Computed values

W (110), bare, reaction Hf(OtBu)4 → C16H35HfO4* + H* (by C-H scission; Hf(OtBu)4 = tetrakis(tert-butoxo)hafnium) at a full inhibitor layer of 3-hexyne (bound by hexyne → C6H9* + ½ H2; 3.4 per nm²), simulation cell cross-section 1.48 nm²
functional: r2SCAN+rVV10
Bader net atomic charge of the reacting C at the saddle point: -0.27 e
Bader net atomic charge of the reacting H at the saddle point: -0.19 e

Ru (0001), bare, reaction Ru(dmbd)(CO)3 → Ru(dmbd)(CO)2* + CO* (Ru(dmbd)(CO)3 = tricarbonyl(2,3-dimethylbutadiene)ruthenium) at a full inhibitor layer of bis(dimethylamino)dimethylsilane (bound by SiMe2(NMe2)2 → SiC6H17N2* + ½ H2; 1.9 per nm²), less one molecule per cell,, simulation cell cross-section 1.57 nm²
functional: r2SCAN+rVV10
Bader net atomic charge of the reacting C at the saddle point: 0.45 e

Cu (111), bare, reaction Hf(NEtMe)4 → C12H31HfN4* + H* (by C-H scission; Hf(NEtMe)4 = tetrakis(ethylmethylamido)hafnium) at a full inhibitor layer of butanethiol (bound by BuSH → C4H9S* + ½ H2; 6.1 per nm²), less one molecule per cell,, simulation cell cross-section 1.48 nm²
functional: r2SCAN+rVV10
remark: an unconfirmed saddle
Bader net atomic charge of the reacting C at the saddle point: -0.18 e
Bader net atomic charge of the reacting H at the saddle point: -0.05 e